Computed values

Q: What does optB86b-vdW give for AbA-BcB-CbC-stacked 3-layer WS₂ (registry given bottom first, anions in caps) (remark: not checked against measurements)?
A: The lattice const. (fixed to the 1L value) is 3.168 Å, the per-interface interlayer cohesive energy is 25.15 meV Å⁻², the electrostatic potential of the top vacuum region relative to the bottom one is -57.3 mV and the 2D polarization Pz (+z upward, normal to the layers) is -0.507 pC/m.

Task: estimate the rev-vdW-DF2//r2SCAN+rVV10 result for the reaction Zr(NMe2)4 → Zr(NMe2)3* + NMe2* (Zr(NMe2)4 = tetrakis(dimethylamido)zirconium) at a full inhibitor layer of acetic acid (bound by AcOH → C2H3O2* + ½ H2; 6.7 per nm²), less one molecule per cell, on bare Cu(111) slab (1.48 nm² supercell) (remark: not checked against measurements; a higher saddle may lie on the way; the inhibitors move aside, over an unknown barrier; the top may be a constrained point on the way into the layer).
Answer: ETS relative to the separated reactants -0.37 eV, surface reaction barrier starting from the adsorbed state 0.24 eV and shift of the transition-state energy by the inhibitor, inhibited less uninhibited surface, each at its best site 0.49 eV

Q: What does harmonic transition-state theory on optB88-vdW//rev-vdW-DF2 give for the reaction SiCl2CH2CHCH2* → SiClCH2CHCH2* + Cl* on Si-terminated PtSi(011) (axes b < a < c) (remark: the same calculation in rev-vdW-DF2 missed its lab check on barriers)?
A: The base-10 logarithm of the forward reaction rate constant in s⁻¹ at 200 °C is 11.7, the base-10 logarithm of the forward reaction rate constant in s⁻¹ at 300 °C is 11.9, the base-10 logarithm of the forward reaction rate constant in s⁻¹ at 400 °C is 12.1 and the log10(k_rev/s⁻¹) at 300 °C, per site at unit coverages is 7.4.

Q: What does r2SCAN+rVV10 give for HF/rutile SnO₂(110), hydroxylated (terminal OH: 4.7 nm⁻², bridging OH: 4.7 nm⁻²) (molecular adsorption, coverage 0.78 nm⁻²) (remark: partly dissociated, with a bond stretched by over 18%)?
A: The net charge of the adsorbed species by Bader partitioning is -0.08 e and the vacuum-level change caused by the adsorbate is 0.24 eV.

Task: estimate the ωB97M-V without VV10//ωB97X-D3(BJ) result for gaseous Os(OH)3 (name: trihydroxoosmium) (remark: not checked against measurements).
Answer: average static electronic dipole polarizability 8.32 Å3

Task: estimate the r2SCAN result for interstitial O in 4H-SiC (P63mc) (4H polytype, charge 0, Cs symmetry, atom: the defect's O, with 1 C and 2 Si as neighbours).
Answer: ωE (stiffest axis, all other atoms clamped) 1050 1/cm, second-highest vibrational wavenumber from the single-atom partial Hessian (all other atoms frozen) 498 1/cm and single-atom vibrational frequency in the softest direction with all other atoms frozen 238 1/cm

Q: What does r2SCAN give for the bcc Mo(110) / 3.6 Cl atoms per nm² / bcc Mo(110) junction (listed from the bottom up, close-packed rows parallel) (remark: an idealized interface)?
A: The σ_Bader(Cl) is -2.8 e/nm².

Task: estimate the scalar-relativistic PBE0 result for an isolated system of two neutral yttrium atoms (lowest unrestricted SCF solution located) (remark: unlike r2SCAN's).
Answer: difference between the numbers of majority- and minority-spin electrons at 1.8 Å 0.00 and difference between the numbers of majority- and minority-spin electrons at 2.4 Å 0.00

Task: estimate the ωB97M-V//r2SCAN+rVV10 result for the reaction GaCH3(g) → GaCH3* (adsorption of a growth species) on bare AlN(10-10) surface (1.23 nm² surface cell) (remark: not checked against measurements).
Answer: ΔE_ads (negative when energetically favorable) -2.26 eV

Q: What does PBE0-D3(BJ)//ωB97X-D3(BJ) give for the abstraction reaction RhF₆ + CH₃ → RhF₅ + CH₃F in the gas phase (remark: the same calculation in ωB97M-V missed its lab check on transition metals' reaction enthalpies)?
A: The ΔrH(298 K) is -271.3 kJ mol⁻¹.

Task: estimate the r2SCAN result for substitutional Au on the N site in trigonal Ta<sub>2</sub>N (P-31m) (lowest-energy inequivalent site) (remark: not checked against measurements).
Answer: defect formation energy of dissolved Au, chemical potentials set by bulk Au and N₂ 8.87 eV

Task: estimate the r2SCAN+rVV10 result for bis(ethylcyclopentadienyl)ruthenium adsorbed on a full inhibitor layer of tris(dimethylamino)(methyl)silane (bound by SiMe(NMe2)3 + H* → SiC5H15N2* + C2H7N; 1.4 per nm²) on amorphous SiO₂ with 4.1 OH/nm² (1.45 nm² supercell) (remark: not checked against measurements; one patch of a glass that a learned potential made; the slab has a lower form).
Answer: ΔE_ads for the molecularly adsorbed state (negative = stable) -0.90 eV

Task: estimate the HSE06-D3(BJ)//r2SCAN+rVV10 with a ωB97M-V cluster correction result for the etch step (*Ge)SiF3 → *GeF + SiF2(g) (SiF2 leaving; once the site has reacted with 2 F2) on (100)-(2×1) Si₀.₅Ge₀.₅ with one F on each dimer atom (one Si at the site coordinated before the step to F at 1.56, 1.59 and 1.59 Å and Ge at 2.36 Å, 1.22 nm² simulation cell) (remark: r2SCAN+rVV10 missed its lab check on barriers; a lower path may exist; one random arrangement of the alloy; other bonds change too; the products lie above the transition state; the saddle covers only part of the step; the saddle may be that of another motion).
Answer: reaction barrier 2.49 eV and overall barrier including desorption (largest rise from any state to a later one) 3.12 eV

Q: What does transition-state theory on r2SCAN+rVV10 give for the reaction SiH4(g) + Cl* → H* + SiH3Cl(g) (exchange with a surface group; the two bonds swap partners) at a surface Si atom on Cl/Si(110) (1.25 nm² surface cell) (remark: not checked against measurements; includes the strain of a crowded layer)?
A: The log10 of the reaction rate per free site in s⁻¹ from the gas at 1 Torr and 400 °C is -14.3, the log10 of the reaction rate per free site in s⁻¹ from the gas at 1 Torr and 600 °C is -10.4, the log10 of the reaction rate per free site in s⁻¹ from the gas at 1 Torr and 800 °C is -8.0 and the log10 of the reaction rate per free site in s⁻¹ from the gas at 1 Torr and 1000 °C is -6.2.

Task: estimate the RPBE at r2SCAN's lattice result for the (Oᵢ–Oᵢ) defect complex in InGaZnO₄ (P2/m) (Ga and Zn ordered in rows, charge -2, C1 symmetry, local vibrational mode: the 2nd highest of 2) (remark: its lab check passed, but had no case like this; the structure may be metastable in r2SCAN; may depend on the cell's size and k-points).
Answer: ω_harm 786 1/cm

Task: estimate the HSE06 result for free-standing 1T-PtSe₂ monolayer with Pt at the Se site (remark: such sites, shapes and spins missed their lab check).
Answer: total spin moment, charge state 0 0.0 μ_B and total spin moment, charge state -1 1 μ_B